Simulation summary

perovskite SrHfO3 with 1 In for Hf and 1 Nb for Hf in 8 formula units, lowest arrangement found, stress-free, space group P-1, pseudocubic axes a ≤ b ≤ c by PBEsol on r2SCAN+rVV10 geometries (remark: not checked against measurements) → site-averaged aa component of the Nb Born effective charge tensor 7.16 e, mean Born effective charge Z*bb of Nb 7.19 e, mean niobium Born dynamical charge along c 6.53 e, site-averaged aa component of the In Born effective charge tensor 3.65 e, mean Born effective charge Z*bb of In 3.62 e, mean indium Born dynamical charge along c 4.14 e